Simulation summary

Crystal & Case & Functional & Remark & Result \\
\hline
a-In2O3 & O atom (of a hydroxyl; neighbours In at 2.24 Å (which has 5 O), In at 2.33 Å (6 O), In at 2.34 Å (6 O); H at 0.971 Å; 0.97 Å from the defect) at interstitial H (charge -1; as a hydroxyl; nearest metals In at 2.5 Å, In at 2.6 Å, In at 2.6 Å, In at 2.7 Å and In at 3.0 Å) & DFT (r2SCAN) & such values missed their lab check; a learned potential made the glass; it may ionize in a larger cell; metals trap two of the electrons, and in HSE06 such forms are almost never as stable as charge +1; includes a lasting rearrangement of the glass & ¹⁷O quadrupole coupling constant (C_Q) -5.31 MHz; quadrupole asymmetry parameter η 0.30 \\
amorphous gallium zinc oxide with an atomic Ga:Zn ratio of 1:1 & O atom (bonded to 1 Ga and 2 Zn; to 1 Ga and 3 Zn without the defect; 2.82 Å from the defect) at an O vacancy (charge +2; the missing O was bonded to 1 Ga and 3 Zn; nearest metals Ga at 2.1 Å, Zn at 2.7 Å, Zn at 2.8 Å, Zn at 2.9 Å and Ga at 3.2 Å) & LAK on r2SCAN geometries & such values missed their lab check; a learned potential made the glass; includes a lasting rearrangement of the glass & ¹⁷O quadrupole coupling constant (C_Q) -4.20 MHz \\